Crystal, Space group, Theory, Static dielectric constant
Zr3GeO8, P-43m, r2SCAN meta-GGA, 20
La3InO6, Cmc21, r2SCAN meta-GGA, 18